First-principles data

crystal	symmetry	system	theory	EA [eV]
Ca2MgSi2O7	P21/c	(10-1) surface, ending in half a plane of O over Ca, half a plane of O and Mg, from the bulk band edges	r2SCAN	0.4
tetragonal LaVO<sub>4</sub>(100) surface	-	outermost layer O, subsurface LaVO<sub>2</sub>, from the bulk band edges	HSE06	3.7